Simulation summary

FeSi (Pm-3m), (110) surface, 9.7 Å film by MACE-MPA-0 (machine-learned potential) => specific surface energy 1.73 J/m²
MoAlSb (I4mm), (100) surface, 6.9 Å film by PBEsol => specific surface energy 2.15 J/m²
LaRhIn2(001) surface (Cmcm, no. 63), 7.9 Å thick film by r2SCAN+SOC (remark: doubtful: it includes the strain energy of another functional's geometry) => specific surface energy 1.17 J/m²
trichromium dicarbide(110) surface (Cmcm, no. 63), 10.7 Å thick film by TM (remark: doubtful: it includes the strain energy of another functional's geometry) => specific surface energy 3.42 J/m²
ScNbSi (I4/mmm), (100) surface, 7.7 Å film by HISS (remark: doubtful: it includes the strain energy of another functional's geometry) => specific surface energy 2.16 J/m²
LaIrSbO6 (P312), (11-20) surface, 10.6 Å film by HSE06 (remark: doubtful: it includes the strain energy of another functional's geometry) => specific surface energy 1.32 J/m²
ZrPd2Al5(100) surface (I4/mmm, no. 139), 4.1 Å thick film by MACE-MPA-0 (machine-learned potential) => specific surface energy 1.51 J/m²
PdAuAl4 (P4/mmm), (101) surface, 6.9 Å film by LDA (remark: doubtful: it includes the strain energy of another functional's geometry) => specific surface energy 1.29 J/m²
CaPtGe(10-10) surface (P-62m, no. 189), 6.1 Å thick film by rev-vdW-DF2 (remark: doubtful: it includes the strain energy of another functional's geometry) => specific surface energy 1.13 J/m²
HfCu2(110) surface (I4/mmm, no. 139), 11.5 Å thick film by LDA (remark: doubtful: it includes the strain energy of another functional's geometry) => specific surface energy 1.85 J/m²
MgAg2Cu(100) surface (I4/mmm, no. 139), 8.0 Å thick film by HSE06 (remark: doubtful: it includes the strain energy of another functional's geometry) => specific surface energy 1.00 J/m²
Zr2Co2Sn(100) surface (Cmmm, no. 65), 3.9 Å thick film by r2SCAN => specific surface energy 1.86 J/m²